First-principles data

- NH₃-induced splitting of Si(OH)₃-OSi(OH)₃ (SiO₂ model cluster) at its Si–O bond under aqueous conditions, extra explicit waters: 3, etchant: 1 M, mechanism: associative: r2SCAN-D4/SMD//B3LYP-D4 (remark: this method missed its lab check) overall free-energy barrier ΔG‡ (25 °C, largest climb from the reactants or any earlier minimum) 88.1 kJ mol⁻¹, log10 of the pseudo-first-order Eyring rate constant per bond in s⁻¹ at 25 °C and 1 mol/L etchant -2.6
- H₂SO₄-assisted hydrolysis of the Si–N bond in the silicon nitride cluster model Si(NHSiH₃)₂(OH)-NHSiH₃ in aqueous solution, 3 extra explicit H2O, [preassociated etchant] = 1 M, associative mechanism: r2SCAN-D4/SMD//B3LYP-D4 (remark: this method missed its lab check; ωB97M-V's Si-N barriers are far below those from measured etch rates) overall free-energy barrier ΔG‡ (25 °C, largest climb from the reactants or any earlier minimum) 37.1 kJ mol⁻¹, log10 of the Eyring rate constant per bond (s⁻¹) at 25 °C and 1 M preassociated etchant 6.3